Computed values

Q: What does hybrid DFT (HSE06) give for the La<sub>i</sub> defect in LaY<sub>3</sub>O<sub>6</sub> in C2?
A: The transition level above valence band (0/-1) is 4.92 eV, the transition level below conduction band (0/-1) is 0.27 eV, the transition level above valence band (-1/-2) is 4.97 eV and the transition level below conduction band (-1/-2) is 0.22 eV.

Q: What does hybrid DFT (HSE06) give for the C<sub>O</sub> defect in Ca<sub>4</sub>P<sub>6</sub>O<sub>19</sub> in P-1 (2i Wyckoff site with reduced coordinates (0.39, 0.73, 0.72))?
A: The transition level above valence band (+2/+1) is 2.32 eV, the transition level below conduction band (+2/+1) is 5.11 eV, the transition level above valence band (+1/0) is 2.94 eV, the transition level below conduction band (+1/0) is 4.49 eV, the transition level above valence band (0/-1) is 2.95 eV and the transition level below conduction band (0/-1) is 4.48 eV.

Q: What does r2SCAN with HSE06 band edges give for the H<sub>i</sub> defect in Bi<sub>2</sub>MgO<sub>4</sub> in C2/m?
A: The transition level above valence band (+1/-1) is 2.79 eV and the transition level below conduction band (+1/-1) is 0.43 eV.

Q: What does DD-RSH-CAM give for the Vac<sub>S</sub> defect in pyrite-type CdS<sub>2</sub>?
A: The transition level above valence band (0/-4) is 1.78 eV and the transition level below conduction band (0/-4) is 0.80 eV.

Task: estimate the hybrid DFT (HSE06) result for Pr on Ba's site in BaGaF5 in P212121 (remark: 4f levels left out).
Answer: transition level above valence band (+1/-1) 7.20 eV and transition level below conduction band (+1/-1) 1.34 eV

Q: What does r2SCAN+rVV10 with HSE06 band edges give for the N<sub>Sb</sub> defect in AlSb?
A: The transition level above valence band (0/-1) is 1.24 eV, the transition level below conduction band (0/-1) is 0.52 eV, the transition level above valence band (-1/-2) is 1.58 eV and the transition level below conduction band (-1/-2) is 0.18 eV.

Task: estimate the hybrid DFT (HSE06) result for Cd vacancy in Ba2Cu2Cd2S5 in C2/m.
Answer: transition level above valence band (0/-1) 0.40 eV, transition level below conduction band (0/-1) 1.79 eV, transition level above valence band (-1/-2) 0.44 eV and transition level below conduction band (-1/-2) 1.75 eV

Q: What does DD-RSH-CAM give for the Li<sub>Sr</sub> defect in Sr<sub>7</sub>GeN<sub>6</sub> in Pbcn (crystallographic site 8d, x/a = 0.04, y/b = 0.24, z/c = 0.52)?
A: The transition level above valence band (0/-1) is 0.98 eV and the transition level below conduction band (0/-1) is 1.53 eV.